Simulation summary

| Crystal | Functional | Remark | Result |
|---|---|---|---|
| Pm-3m CoAl(111) on R-3c Al2O3(0001) | r2SCAN+rVV10 | this method failed a lab check: work of separation | work of separation W_sep 1.78 J/m2 |
| C2/m Y2Si2O7(010) on Pnma GeS(100) | r2SCAN+rVV10 | - | work of separation W_sep 1.01 J/m2; closest atomic contact across the interface 1.85 Å; interface dipole potential step ΔV -2.07 eV |
| cubic cadmium selenide (110)/cubic lanthanum aluminate (110) stack | r2SCAN+rVV10 | - | work of separation W_sep 0.529 J/m2; closest atomic contact across the interface 2.18 Å; interface dipole potential step ΔV 0.754 eV |
| cubic gallium arsenide (110)/rhombohedral KYS2 (10-14) stack | r2SCAN+rVV10 | - | work of separation W_sep 0.530 J/m2; closest atomic contact across the interface 2.43 Å; interface dipole potential step ΔV 1.38 eV |
| Pa-3 ZnSe2(110) on P63/mmc MoTe2(0001) | r2SCAN+rVV10 | - | work of separation W_sep 0.313 J/m2; closest atomic contact across the interface 3.03 Å; interface dipole potential step ΔV 0.337 eV |
| tetragonal InGaP2 (112) [zincblende (110)]/orthorhombic lanthanum indate (100) stack | r2SCAN+rVV10 | - | work of separation W_sep 1.32 J/m2; closest atomic contact across the interface 1.93 Å; interface dipole potential step ΔV 1.21 eV |
| hexagonal magnesium (10-11)/rhombohedral cadmium cyanamide (01-12) stack | r2SCAN+rVV10 | this method failed a lab check: work of separation | work of separation W_sep 1.49 J/m2 |
| Sr(111) on Ti-ended Ti2AlN(0001) (211 MAX structure) | r2SCAN+rVV10 | - | work of separation W_sep 2.21 J/m2; contact angle θ 0 degrees; interface spacing 2.99 Å |